## Te(SiMe3)2 adsorbed on α-cristobalite SiO2(101) with 4.9 single silanols per nm², coverage 0.61 × 10¹⁴ cm⁻², molecular state
RPBE-D3//r2SCAN+rVV10 results
remark: the same calculation in r2SCAN+rVV10 missed its lab check
E_ads (negative for stable adsorption): -0.83 eV